First-principles data

## Hg2Zn4S2Te3Se (space group Cm)
MACE-MPA-0 (machine-learned potential) results
cell volume per atom: 27.8 Å³ per atom

## delta-Pd2Al3, Ge dopant on a Pd site, dopant: Ge, 3.57%
DFT-HSE06 results
DOS within ~0.4 eV of E_F: 0.178 states/eV per atom

## monoclinic Sr2PdAg (space group P21/m)
r2SCAN+SOC results
DOS within ~0.2 eV of E_F: 0.466 states/eV per atom

## tetragonal La2Hf2O5Se2 (space group I4/mmm), (101)-oriented surface, t_film = 8.0 Å
DFT-r2SCAN results
surface energy σ: 0.97 J/m²

## rhombohedral Ca3NiMnO6 (space group R-3c)
DFT-HSE06 results
remark: not the ground state
calculated energy band gap: 4.07 eV

## tetragonal B5N2P2As (space group I-4m2), Al dopant on a B site (next to 2 N), 1 in every 25 substituted
TM results
calculated occupied-unoccupied gap: 0.000 eV

## monoclinic Hf2NiGeSi (space group C2/m), (010)-oriented surface, t_film = 7.7 Å
DFT-PBEsol results
surface energy σ: 2.46 J/m²

## Ca4Co4SiGeN2 (space group C2/m)
DFT-PBEsol results
DOS within ~0.4 eV of E_F: 0.524 states/eV per atom
formation energy referenced to the Immm phases of Ca2Co2GeN and Ca2Co2SiN: -0.185 meV/atom

## tetragonal Sc2RuSn (space group P4/mmm), (110)-oriented surface, t_film = 4.5 Å
HSE03 results
calculated energy band gap: 0.00 eV

## rhombohedral ScHfP2 (space group R-3m)
DFT-PBEsol results
DOS within ~0.2 eV of E_F: 0.348 states/eV per atom
average Fermi velocity: 6.888 10⁵ m/s
G_H: 80.21 GPa
Hill Young's modulus E_H: 198.8 GPa
C11: 229.6 GPa
C12: 62.19 GPa

## monoclinic SrAgVTe3 (space group P21/m), (010)-oriented surface, t_film = 6.3 Å
DFT-PBEsol results
magnetic moment: 0.10 μB per atom

## orthorhombic NbMo2ReS8 (space group Pmm2), neutral vacant Mo site (site 1 of 2), relative to the pure elements, supercell of 24 atoms
PET-OMAD-S (machine-learned potential) results
remark: doubtful: it includes the strain energy of another functional's geometry
energy of formation: 4.79 eV

## CdHgZn2Se4 (space group Pmm2), neutral Cd vacancy, 32-atom cell
AM05 results
calculated largest gap near E_F: 0.542 eV
calculated occupied-unoccupied gap: 0.000 eV

## orthorhombic Cs2Ni3S4 (space group Fmmm), (110)-oriented surface, t_film = 10.1 Å
r2SCAN+rVV10 results
largest on-site spin moment: 0.731 μB

## tetragonal NiAsO4 (space group I41md), (100)-oriented surface, t_film = 9.3 Å
DFT-r2SCAN results
magnetic moment: 0.17 μB per atom

## TeAsCl (space group P3m1), sheet, 3 layers
r2SCAN+D3(BJ) results
remark: doubtful
electron work function: 3.27 eV

## monoclinic Ta2Nb3Ru5 (space group P2/m), Hf dopant on a Ta site, 1 in every 6 substituted
DFT-r2SCAN results
substitutional energy: -0.35 eV

## Sn2SSe (space group R3m), Ga substituting for Sn (next to 3 S), 1 in 14
r2SCAN+rVV10 results
remark: doubtful: it includes the strain energy of another functional's geometry
substitutional energy: 0.18 eV

## tetragonal Ta2FeB2 (space group P4/mbm)
DFT-HSE06 results
DOS within ~0.4 eV of E_F: 0.214 states/eV per atom
spin polarization P close to the Fermi level: -7.52 %
largest on-site spin moment: 2.720 μB

## tetragonal HfTiNi2Cu2Ga2 (space group P-4m2), neutral antisite Ga on the Ti sublattice, supercell of 32 atoms
DFT-PBEsol results
DOS within ~0.4 eV of E_F: 0.471 states/eV per atom

## rhombohedral Ni3Pb2S2 (space group R-3m), neutral vacant S site, supercell of 28 atoms
DFT-r2SCAN results
avg. 1NN radial relaxation around the defect (+ outward, − inward): -0.058 Å
maximum host-atom displacement Δr_max: 0.248 Å

## tetragonal Mg3Pt12Bi (space group P4/mmm), Ni dopant on a Pt site (site 3 of 5), 1 in every 24 substituted
DFT-PBEsol results
remark: doubtful
net spin magnetic moment per cell: 0.491 μB

## Sc10HfZrAg8 (space group I4/mmm)
DFT-r2SCAN results
cell volume per atom: 20.6 Å³ per atom

## rhombohedral BaIrIn2 (space group R3m), (11-20)-oriented surface, t_film = 7.0 Å
DFT-HSE06 results
remark: doubtful: it includes the strain energy of another functional's geometry
surface energy σ: 0.68 J/m²